Computed values

HSE06 gives NpNi2Na2Te4 [C2/m] a calculated bandgap of 0.00 eV.